DFT results

| Compound | Space group | Theory | Result |
|---|---|---|---|
| La2MgZn4Al3 | P-4m2 | DFT (r2SCAN) | ħω_p 4.49 eV; RMS Fermi velocity 6.70 ×10⁵ m/s; resistivity–mean free path product (ρλ) 16.9 ×10⁻¹⁶ Ω m²; minimum plasma frequency 3.74 eV; maximum plasma frequency 4.82 eV; ρλ product along the best axis 14.6 ×10⁻¹⁶ Ω m² |
| Pd5InSe2 | I4/mmm | r2SCAN+rVV10 | ħω_p 2.85 eV; RMS Fermi velocity 3.62 ×10⁵ m/s; resistivity–mean free path product (ρλ) 23.5 ×10⁻¹⁶ Ω m²; minimum plasma frequency 1.72 eV; maximum plasma frequency 3.28 eV; ρλ product along the best axis 18.1 ×10⁻¹⁶ Ω m² |
| ScZr4Zn | P4/mmm | DFT (r2SCAN) | ħω_p 3.30 eV; RMS Fermi velocity 2.98 ×10⁵ m/s; resistivity–mean free path product (ρλ) 14.5 ×10⁻¹⁶ Ω m²; minimum plasma frequency 2.52 eV; maximum plasma frequency 3.63 eV; ρλ product along the best axis 12.1 ×10⁻¹⁶ Ω m² |
| Co3GeSe5 | P2/m | DFT (r2SCAN) | ħω_p 1.83 eV; RMS Fermi velocity 2.96 ×10⁵ m/s; resistivity–mean free path product (ρλ) 47.7 ×10⁻¹⁶ Ω m²; minimum plasma frequency 1.26 eV; maximum plasma frequency 2.29 eV; ρλ product along the best axis 31.7 ×10⁻¹⁶ Ω m² |
| C36 MgNi2 | P63/mmc | DFT (r2SCAN) | ħω_p 3.43 eV; RMS Fermi velocity 2.71 ×10⁵ m/s; resistivity–mean free path product (ρλ) 13.5 ×10⁻¹⁶ Ω m²; minimum plasma frequency 2.28 eV; maximum plasma frequency 3.87 eV; ρλ product along the best axis 11.1 ×10⁻¹⁶ Ω m² |
| Ti8Bi | I4/mmm | DFT (r2SCAN) | ħω_p 2.53 eV; RMS Fermi velocity 2.11 ×10⁵ m/s; resistivity–mean free path product (ρλ) 17.6 ×10⁻¹⁶ Ω m²; minimum plasma frequency 2.40 eV; maximum plasma frequency 2.60 eV; ρλ product along the best axis 17.4 ×10⁻¹⁶ Ω m² |
| CaCu6Ga6 | Immm | DFT (r2SCAN) | ħω_p 5.27 eV; RMS Fermi velocity 7.36 ×10⁵ m/s; resistivity–mean free path product (ρλ) 13.9 ×10⁻¹⁶ Ω m²; minimum plasma frequency 4.63 eV; maximum plasma frequency 6.00 eV; ρλ product along the best axis 11.4 ×10⁻¹⁶ Ω m² |
| Ag7Zn2GaSn2 | Cmmm | DFT (r2SCAN) | ħω_p 6.66 eV; RMS Fermi velocity 10.1 ×10⁵ m/s; resistivity–mean free path product (ρλ) 11.6 ×10⁻¹⁶ Ω m²; minimum plasma frequency 5.99 eV; maximum plasma frequency 7.27 eV; ρλ product along the best axis 9.67 ×10⁻¹⁶ Ω m² |
| ErCdGa | P-62m | DFT (r2SCAN) | ħω_p 1.83 eV; RMS Fermi velocity 4.85 ×10⁵ m/s; resistivity–mean free path product (ρλ) 75.5 ×10⁻¹⁶ Ω m²; minimum plasma frequency 1.31 eV; maximum plasma frequency 2.56 eV; ρλ product along the best axis 39.7 ×10⁻¹⁶ Ω m² |
| Ni2ZrAl | Fm-3m | DFT (r2SCAN) | ħω_p 4.57 eV; RMS Fermi velocity 3.80 ×10⁵ m/s; resistivity–mean free path product (ρλ) 9.42 ×10⁻¹⁶ Ω m² |
| MgHfZn3 | Cmcm | DFT (r2SCAN) | ħω_p 4.02 eV; RMS Fermi velocity 4.77 ×10⁵ m/s; resistivity–mean free path product (ρλ) 15.7 ×10⁻¹⁶ Ω m²; minimum plasma frequency 2.80 eV; maximum plasma frequency 5.09 eV; ρλ product along the best axis 10.8 ×10⁻¹⁶ Ω m² |
| ErCu4Cd | F-43m | DFT (r2SCAN) | ħω_p 4.84 eV; RMS Fermi velocity 5.56 ×10⁵ m/s; resistivity–mean free path product (ρλ) 12.1 ×10⁻¹⁶ Ω m² |
| MgPdAl2 | Pnma | DFT (r2SCAN) | ħω_p 2.82 eV; RMS Fermi velocity 5.02 ×10⁵ m/s; resistivity–mean free path product (ρλ) 34.1 ×10⁻¹⁶ Ω m²; minimum plasma frequency 2.73 eV; maximum plasma frequency 2.92 eV; ρλ product along the best axis 31.9 ×10⁻¹⁶ Ω m² |
| Sr6Au2S | Pnnm | DFT (r2SCAN) | ħω_p 1.78 eV; RMS Fermi velocity 3.05 ×10⁵ m/s; resistivity–mean free path product (ρλ) 50.6 ×10⁻¹⁶ Ω m²; minimum plasma frequency 1.67 eV; maximum plasma frequency 1.93 eV; ρλ product along the best axis 45.3 ×10⁻¹⁶ Ω m² |
| Sc6NiBi2 | P-62m | DFT (r2SCAN) | ħω_p 2.13 eV; RMS Fermi velocity 2.45 ×10⁵ m/s; resistivity–mean free path product (ρλ) 28.2 ×10⁻¹⁶ Ω m²; minimum plasma frequency 1.47 eV; maximum plasma frequency 3.05 eV; ρλ product along the best axis 14.5 ×10⁻¹⁶ Ω m² |
| Y6Rh2C | P21/c | DFT (r2SCAN) | ħω_p 1.68 eV; RMS Fermi velocity 2.07 ×10⁵ m/s; resistivity–mean free path product (ρλ) 38.4 ×10⁻¹⁶ Ω m²; minimum plasma frequency 1.51 eV; maximum plasma frequency 1.79 eV; ρλ product along the best axis 34.2 ×10⁻¹⁶ Ω m² |
| Y3Co4Si4 | Immm | DFT (r2SCAN) | ħω_p 2.97 eV; RMS Fermi velocity 3.32 ×10⁵ m/s; resistivity–mean free path product (ρλ) 19.6 ×10⁻¹⁶ Ω m²; minimum plasma frequency 2.08 eV; maximum plasma frequency 3.59 eV; ρλ product along the best axis 13.1 ×10⁻¹⁶ Ω m² |
| La6Pt13In4 | Im-3m | DFT (r2SCAN) | ħω_p 2.08 eV; RMS Fermi velocity 2.78 ×10⁵ m/s; resistivity–mean free path product (ρλ) 35.0 ×10⁻¹⁶ Ω m² |
| CuAu2ZnGa | P21/m | DFT (r2SCAN) | ħω_p 5.90 eV; RMS Fermi velocity 9.49 ×10⁵ m/s; resistivity–mean free path product (ρλ) 14.3 ×10⁻¹⁶ Ω m²; minimum plasma frequency 5.65 eV; maximum plasma frequency 6.04 eV; ρλ product along the best axis 13.6 ×10⁻¹⁶ Ω m² |
| V3N2 | R-3c | DFT (r2SCAN) | ħω_p 3.41 eV; RMS Fermi velocity 2.44 ×10⁵ m/s; resistivity–mean free path product (ρλ) 11.2 ×10⁻¹⁶ Ω m²; minimum plasma frequency 3.36 eV; maximum plasma frequency 3.50 eV; ρλ product along the best axis 10.6 ×10⁻¹⁶ Ω m² |
| Ni3Cu | Pmmn | DFT (r2SCAN) | ħω_p 5.60 eV; RMS Fermi velocity 3.88 ×10⁵ m/s; resistivity–mean free path product (ρλ) 8.45 ×10⁻¹⁶ Ω m²; minimum plasma frequency 5.43 eV; maximum plasma frequency 5.88 eV; ρλ product along the best axis 7.59 ×10⁻¹⁶ Ω m² |
| LaNiPtZn | R3m | DFT (r2SCAN) | ħω_p 4.06 eV; RMS Fermi velocity 5.25 ×10⁵ m/s; resistivity–mean free path product (ρλ) 16.6 ×10⁻¹⁶ Ω m²; minimum plasma frequency 2.98 eV; maximum plasma frequency 4.50 eV; ρλ product along the best axis 14.1 ×10⁻¹⁶ Ω m² |
| Hf2Ge | P-62m | DFT (r2SCAN) | ħω_p 3.01 eV; RMS Fermi velocity 4.48 ×10⁵ m/s; resistivity–mean free path product (ρλ) 24.7 ×10⁻¹⁶ Ω m²; minimum plasma frequency 1.91 eV; maximum plasma frequency 4.45 eV; ρλ product along the best axis 11.0 ×10⁻¹⁶ Ω m² |
| Ni2Zn11 | I-43m | DFT (r2SCAN) | ħω_p 4.56 eV; RMS Fermi velocity 10.4 ×10⁵ m/s; resistivity–mean free path product (ρλ) 25.8 ×10⁻¹⁶ Ω m² |